Simulation summary

Ge3SiO8 (space group P3221, #154) was studied in HSE, where its theoretical direct gap E_g^dir equals 5.89 eV, its theoretical electronic band gap E_g with SOC included equals 5.86 eV, its ρ equals 3.76 g/cm^3 and its energy relative to the most stable decomposition products equals 17 meV/atom. PbZrO4 (space group I41/a, #88) was studied in HSE, where its theoretical direct gap E_g^dir equals 3.03 eV.